Calculated properties

r²SCAN run on BaSrAgBi (F-43m), at 6 GPa (remark: without LO-TO splitting) finished: highest Γ-point phonon frequency = 117 cm^-1